Simulation summary

Q: What does HSE06-D3//r²SCAN+rVV10 give for CF2 on F-passivated α-Al2O3(0001) with 5.1 terminal and 5.1 bridging F per nm² (coverage 0.73 per nm², intact) (remark: not checked against measurements)?
A: The E_slab+ads − E_slab − E_ads,free is -0.96 eV.

Task: estimate the DFT-PBEsol result for polar orthorhombic (Pca21) ZrO2 with Mg on 6.25% of the cation sites and Ta on 12.5% of the cation sites (stress-free, one quasi-random Zr26Ta4Mg2O64 cell) (remark: not checked against measurements).
Answer: cell length a 5.241 Å, lattice constant b 5.020 Å and cell length c 5.050 Å

Q: What does hybrid DFT (HSE06) give for oxygen vacancy near the a-Y2O3/a-SiO2 interface (2.7 Å into the amorphous Y2O3 from interface 1, at a site bonded to 4 Y) (remark: one site in one model; not converged with the cell's size; this method missed its lab check)?
A: The effective correlation energy U for defect charge q = -1 is 0.62 eV.

Q: What does DFT (r2SCAN) give for monoclinic (P21/c) Hf0.5Zr0.5O2 with Y on 3.12% of the cation sites and F on 1.56% of the anion sites (stress-free, one quasi-random Zr16Hf15YO63F cell) (remark: not checked against measurements)?
A: The mean high-frequency relative permittivity is 4.65.

Task: estimate the ωB97M-V/SMD//B3LYP-D4 with no outer waters result for aqueous [Au(C3H2O4)(OH)]²⁻ (linear, singlet, ligand bound by 1 carboxyl O; ligand, in any protonation state: malonate).
Answer: ε_HOMO -9.118 eV, LUMO eigenvalue (state may have diffuse character) 1.036 eV, continuum solvation free energy ΔG_solv -795.5 kJ/mol and dipole moment about the center of mass 18.01 D

Q: What does HSE06 ΔSCF on r²SCAN+rVV10 geometries give for a surface F atom (bonded to H and Al; level with the adsorbate-free surface's top heavy atom) beside intact adsorbed HF on AlN(0001) with 3/4 ML of F (1 ML = one per top-layer Al atom) (coverage 1.00 per nm²) (remark: its lab check passed, but had no case like this; the slab has an unscreened polarization field; partly dissociated, with a bond stretched by over 18%; the slab's own field lowers the top's lines by roughly 0.55 eV against the substrate's; a bond of the surface opens)?
A: The F 1s binding energy (referenced to the vacuum level of the adsorbate-free surface, calibrated to one measured line) is 693.07 eV.

Task: estimate the BEEF-vdW on rescaled rev-vdW-DF2 geometries result for S in place of one Mo atom 5.2 Å below the Mo(111) surface (remark: the same calculation in rev-vdW-DF2 missed its lab check on pure metals).
Answer: E_sub (S from H2S(g) − H2(g), Mo to Mo(s)) 1.64 eV

Q: What does r²SCAN+rVV10//rev-vdW-DF2 give for a C6H8 (1,3-cyclohexadiene) adlayer on Rh(100) (1.16 nm² cell, chd: 1,3-cyclohexadiene) (remark: not checked against measurements; at best metastable in rev-vdW-DF2; a forced packing, past saturation; lies above a mixture of thinner and denser layers in rev-vdW-DF2)?
A: The integral adsorption energy per adsorbate at 4.3 nm⁻² (negative if bound) is -1.23 eV.

Task: estimate the r²SCAN+rVV10 result for the etch step (*O)2Si(OH)2 + HF(g) + HF(g) → (*O)2SiF(OH) + HF(g) + H2O(g) (HF replacing OH, with a second HF as the proton's relay) on amorphous SiO2 with an OH coverage of 4.1 nm⁻² (at a site where one Si atom starts bonded to O at 1.60, O at 1.63, O at 1.64, O at 1.64 Å, 1.45 nm² cell) (remark: this method missed its lab check on barriers; a higher saddle may lie on the way; one patch of a glass that a learned potential made; one site of one small amorphous model; the surface is metastable, as it has a lower form).
Answer: activation barrier relative to the adsorbed state 0.71 eV, transition state energy with respect to the separated reactants -0.62 eV, reverse barrier from the adsorbed products 0.51 eV and highest overall barrier between any state and a later state, with the desorption step counted 1.10 eV

Task: estimate the PBE0-D3(BJ)//ωB97X-D3(BJ) result for the gas-phase ligand exchange Mo(allyl)Cp(CO)2 + SiH2Cl2 = MoHCp(CO)2 + SiHCl2CH2CHCH2 (remark: not checked against measurements).
Answer: enthalpy of reaction at 298 K 133.6 kJ/mol

Task: estimate the optB88-vdW on rev-vdW-DF2 geometries result for an ordered monolayer of the carboxylic acid C7H6O2 (R-COOH → RCOO* + ½ H2, R = phenyl) on pristine (100) face of TiC (3.06 molecules per nm², 2 per cell) (remark: not checked against measurements; noisy by about 0.05 eV).
Answer: surface work function prior to functionalisation 4.70 eV

Task: estimate the r²SCAN ΔSCF on r²SCAN+rVV10 geometries result for a surface W atom (bonded to 10 W, and to C of the adsorbate; level with the adsorbate-free surface's top heavy atom; one of 4 alike) beside reacted CF3 (split into CF (on W) and 2 × F (on W)) on clean (110) surface of tungsten (coverage 0.88 per nm²) (remark: its lab check passed, but had no case like this; other products may be lower).
Answer: W 4f7/2 core-level binding energy relative to E_F (calibrated against one experimental peak) 31.17 eV, W 4f7/2 CLS relative to the substrate component -0.22 eV, W 4f7/2 CLS in the initial-state approximation, relative to the substrate peak -0.14 eV and final-state contribution to the W 4f7/2 core-level shift relative to the substrate peak -0.08 eV

Task: estimate the hybrid DFT (HSE06) result for a Br substitutional on O (BrO) in baddeleyite-type hafnium(IV) oxide (charge 0, spin 1/2, on the O site with 3 Hf at a mean 2.08 Å, about C1 symmetry, nucleus: Hf with 7 O at 2.05 to 2.26 Å, 5.48 Å from the atom with the most spin) (remark: hardly checked against measurements for such a metal; the orbital term is left out, and may be large; the isotropic part lacks core polarization).
Answer: isotropic component of the ¹⁷⁷Hf hyperfine tensor 11.4 MHz and ¹⁷⁷Hf anisotropic hyperfine parameter b (A∥ = a + 2b) -0.27 MHz

Q: What does ωB97X-D3(BJ) give for gaseous Sc(Me-amd)(CH3O)Cp (Me-amd: N,N'-dimethylacetamidinate)?
A: The molecular dipole moment is 2.72 D.

Q: What does RPBE give for O diffusing through the bulk of bcc Nb (remark: the same calculation in r2SCAN missed its lab check)?
A: The total activation energy for diffusion is 0.93 eV.

Q: What does transition-state theory on rev-vdW-DF2//r²SCAN+rVV10 give for the reaction NMe2* + H* → HNMe2 (ligand's removal by adsorbed hydrogen; following HNMe2 → NMe2* + H*) on clean (0001) surface of Co (0.84 nm² cell) (remark: not checked against measurements)?
A: The log10 k (k in s⁻¹) at 100 °C is -1.7, the log10 k (k in s⁻¹) at 200 °C is 1.5, the log10 k (k in s⁻¹) at 300 °C is 3.6 and the log10 k (k in s⁻¹) at 400 °C is 5.1.

Q: What does HSE06 ΔSCF on r²SCAN+rVV10 geometries give for a C atom (in C12H29N3Ta; bonded to 3 H and C; one of 7 alike) of the adsorbed product of the step N-H* + Ta(NtBu)(NEt2)3 → N-Ta(NtBu)(NEt2)2* + HNEt2 on β-Si3N4(0001) (6.0 NH2/nm², 6.0 NH/nm²) (coverage 0.67 per nm²) (remark: its lab check passed, but had no case like this; the product may have lower forms)?
A: The C 1s binding energy (referenced to the vacuum level of the adsorbate-free surface, calibrated to one measured line) is 289.03 eV.

Q: What does r²SCAN with HSE06 band edges give for an interstitial Ag atom (Ag_i) in fluorite ceric oxide (in the growth that favours it most, with chemical potentials relative to the elements of 0 eV for Ag) (remark: a lower state may be missing; not checked against measurements)?
A: The ΔE_f(q = +3) with the Fermi energy at the VBM is -0.68 eV, the ΔE_f(q = +2) with the Fermi energy at the VBM is 0.04 eV, the ΔE_f(q = +1) with the Fermi energy at the VBM is 1.02 eV and the formation energy ΔE_f with the Fermi level at the center of the bandgap is 2.83 eV.

Task: estimate the DD-RSH-CAM result for an interstitial Ni atom (Ni_i) in magnesium aluminium oxide spinel (Fd-3m, cubic) (remark: a lower state may be missing; less sure for a partly filled d or f shell; the host's gap may be too wide; this method missed its lab check).
Answer: (+2/+1) double donor level above the valence band 6.45 eV, (+2/+1) double donor level below the conduction band 2.79 eV, (+1/0) donor level above the valence band 8.07 eV, (+1/0) donor level below the conduction band 1.17 eV, (0/-1) acceptor level above the valence band 8.42 eV and (0/-1) acceptor level below the conduction band 0.81 eV

Task: estimate the DD-PBE0 on r²SCAN geometries result for an interstitial Fe atom in OSG (SiCOH) with two methyl groups per three Si atoms (charge +2, Fermi level at mid-gap, mean over cells' lowest sites) (remark: not checked against measurements; the glass is a bond-switching model).
Answer: solution energy referenced to the isolated Fe atom -1.35 eV

Q: What does spin-polarized r²SCAN+rVV10 on geometries relaxed without spin give for a short-circuited capacitor of tetragonal P4mm PbZr0.5Ti0.5O3(001) with VN(001) electrodes (17 cation planes thick, ending in (Zr,Ti)O2, ordered alloy, rock-salt VN strained to fit the film, abrupt single-domain model) (remark: the same calculation in HSE06 missed its lab check; sensitive to spin; carriers spilled into the film in r2SCAN+rVV10, so barriers and fields reflect a pinned band edge, not the interface)?
A: The Φ_n (P pointing away from the interface) is 0.68 eV, the φ_Bn at the interface where P points from the film into the electrode is -0.34 eV, the Schottky barrier for holes Φ_Bp (P away from the contact) is 2.13 eV and the Schottky barrier for holes Φ_Bp (P toward the contact) is 3.15 eV.

Q: What does DFT (r2SCAN) give for a Ga atom (bonded to 4 O; 3.70 Å from the defect) at an O vacancy holding one H (charge +1; as H on metal; the missing O was bonded to 3 Ga; nearest metals Ga at 1.7 Å, Ga at 2.0 Å, Ga at 2.3 Å, Ga at 3.3 Å and In at 3.5 Å) in amorphous oxide of In and Ga in the atomic ratio 1:1 (remark: not checked against measurements; a learned potential made the glass; without the cell's charged background, about 0.2 eV higher per unit of positive charge; with the core hole its sign may differ)?
A: The Ga 1s XPS binding energy shift (initial-state approximation) referenced to the mean of all Ga sites in the defect-free film is 0.37 eV and the Ga 1s binding energy shift in the initial-state approximation, relative to the same atom without the defect is 0.23 eV.

Q: What does HSE06 (partly with r²SCAN force constants) + T-matrix give for an interstitial P atom (P_i) in periclase (magnesium monoxide) (charge -1) (remark: not checked against measurements; the defect's scattering is probably a little low; a charged defect's resonance can depend on the cell's size)?
A: The f_res,min from the phonon scattering phase shifts, sharp or broad resonance is 3.6 THz.

Task: estimate the r²SCAN ΔSCF result for a Ga atom (neighbours O at 1.85, 1.87, 1.88, 2.08 and 2.14 Å; nearest metal In at 2.99 Å) in amorphous In-Ga-Zn-O (In:Ga:Zn = 1:2:1) (defect-free, quenched sample 7) (remark: not checked against measurements; a learned potential made the glass).
Answer: core-electron binding energy shift ΔCEBE of Ga 2p from the Ga mean in the defect-free film 0.07 eV

Q: What does r²SCAN-D4//ωB97X-D3(BJ) give for the gas-phase ion-pair formation e⁻ + CoCp(C2Me2)(CO) → Co(C2Me2)(CO)⁺ + Cp⁻ + e⁻ (C2Me2: 2-butyne) (remark: not checked against measurements)?
A: The thermochemical threshold E_th(0 K) is 8.03 eV.

Task: estimate the PBEsol on HSE06 geometries result for a Co substitutional on B (CoB) in cubic boron nitride (charge 0, spin 1, about Cs symmetry, nucleus: Co with 4 N at 1.77 to 1.79 Å, part of the defect and with the most spin) (remark: not checked against measurements; the sign means little, as η is near 1).
Answer: quadrupolar coupling constant C_Q of ⁵⁹Co -30.6 MHz

Q: What does hybrid DFT (HSE06) give for an As dangling bond with one As, one Ga and one In back-bond near the Al2O3/As-terminated In0.5Ga0.5As(001) interface (1.4 Å into the In0.5Ga0.5As from interface 2, the lower As-terminated (001) face of In0.5Ga0.5As against Al2O3, total charge 0, reaction: As-H + H′2 → As-H′ + HH′) (remark: one path at one site in one model; an end point may not be fully relaxed; more than one step, with one saddle converged; not checked against measurements)?
A: The reverse barrier is 0.88 eV.

Task: estimate the r²SCAN+rVV10 on rescaled rev-vdW-DF2 geometries result for F out-diffusion at the Si/Ti-terminated C54-TiSi2(131) surface (axes a < b < c, the most weakly bound atom of an adsorbed layer of 9.5 F atoms/nm² (7 per cell), with the others left on the surface, from its most stable site up to 2.15 Å deep to that on the surface) (remark: not checked against measurements; metastable, as a structure with a displaced host atom lies over 1 eV lower; the saddle leads to a state with another adatom moved).
Answer: overall energy barrier without zero-point correction 0.10 eV

Task: estimate the r²SCAN on r²SCAN+rVV10 geometries result for a Cl atom (in Cl3Zr; bonded to Zr; one of 2 alike) of the adsorbed product of the step ZrCl4 → ZrCl3* + Cl* on adsorbate-free Ge(100) with buckled Ge-Ge dimers in a p(2×2) arrangement (coverage 0.78 per nm²) (remark: the product may have lower forms).
Answer: ground-state Bader charge of Cl -0.59 e, QTAIM charge of Cl in the presence of the core hole, including the hole's charge 0.08 e, number of electrons gained by the adsorbate on core-hole formation from Bader analysis, which overestimates the charge transfer 0.48 and spread of the Cl 2p3/2 initial-state shifts across like atoms (highest minus lowest) 0.34 eV

Q: What does LAK with a full core hole on r²SCAN geometries give for an O atom (of a hydroxyl; neighbours Ga at 1.86 Å (which has 4 O), In at 2.11 Å (6 O); H at 1.023 Å; 1.02 Å from the defect) at interstitial H (charge +1; as a hydroxyl; nearest metals Ga at 2.3 Å, In at 2.6 Å, In at 2.7 Å, In at 2.9 Å and In at 2.9 Å) in amorphous In-Ga-Zn-O (In:Ga:Zn = 2:3:1) (remark: such values missed their lab check; a learned potential made the glass)?
A: The oxygen K-edge absorption threshold shift ΔE relative to the same atom in the absence of the defect is 1.34 eV and the O K-edge XAS centroid shift vs. the same atom in the defect-free structure is 0.98 eV.

Q: What does r²SCAN+rVV10 give for an isolated Pd atom adsorbed on the basal plane of single-layer 1T-SnS2?
A: The shortest distance to an S atom at the transition state of the lowest-barrier hop is 2.33 Å, the adatom height at the transition state of the easiest hop, relative to the clean surface's outermost atom is 1.04 Å, the QTAIM (Bader) charge at the saddle point of the lowest-barrier hop is 0.17 e and the abs(m_s) of the adatom from Hirshfeld partitioning, saddle point of the lowest-barrier hop is 0.00 Bohr magnetons.

Task: estimate the DFT (r2SCAN) result for the O–F complex (O_N–F_i) in wurtzite gallium mononitride (charge 0, Cs symmetry, local vibrational mode: the 5th highest of 5, shared by the defect's O and F, in a phonon gap).
Answer: polar angle θ of the displacement relative to c (defect F) 31 deg